Bi3O4F (R-3m, #166) | r2SCAN meta-GGA | distance to the next valence band 0.40 eV